First-principles data

MnFeCo2P2 in Pmn21
functional: r²SCAN
N(E) within ~0.4 eV of E_F: 0.403 states/eV per atom
spin polarization ratio near the Fermi energy: -38.87 %
largest single-site spin moment (m_max): 3.066 μB

rock-salt ScN, (001) surface, 6.8 Å film
functional: GGA-PBEsol
ionization potential: 3.3 eV

InAl2P3 in Imm2, (100) surface, 5.9 Å film
functional: DFT-LDA
remark: doubtful: it includes the strain energy of another functional's geometry
surface energy γ: 1.0 J/m²

PdCo2Si6 in P-3m1, (10-11) surface, 6.2 Å film
functional: GGA-PBE
remark: doubtful: it includes the strain energy of another functional's geometry
surface energy γ: 1.1 J/m²